Calculated properties

According to r2SCAN meta-GGA, Li3SbO4 in P2/c has a bulk modulus of 98 GPa. According to r2SCAN meta-GGA, K₂NaCl₃ in P3̄m1, #164 has a bulk modulus of 21 GPa. According to r2SCAN meta-GGA, CaCo₂Si₂ in I4/mmm, #139 has a bulk modulus of 120 GPa. According to r²SCAN+rVV10, ZnIn2SnO6 in R3 has a bulk modulus of 172 GPa. According to r2SCAN meta-GGA, GaOF in P41212 has a bulk modulus of 93 GPa. According to r²SCAN+U+rVV10, V₄O₇ in P1̄, #2 has a bulk modulus of 221 GPa. According to r2SCAN meta-GGA, SrTi₂Nb₂O₆ in P4/mmm, #123 has a bulk modulus of 196 GPa. At the r²SCAN+rVV10 level, CdSnGeAsP in P1 shows a bulk modulus of 62 GPa. According to r2SCAN meta-GGA, SiTeS in C2/m, #12 has a bulk modulus of 9 GPa. According to r²SCAN+rVV10, AgAlGeTe₄ in I4̄, #82 has a bulk modulus of 34 GPa. According to r²SCAN+rVV10, Hg₃AsBr₃ in P3̄m1, #164 has a bulk modulus of 39 GPa. At the r2SCAN meta-GGA level, NaCuO₂ in C2/m, #12 shows a bulk modulus of 74 GPa.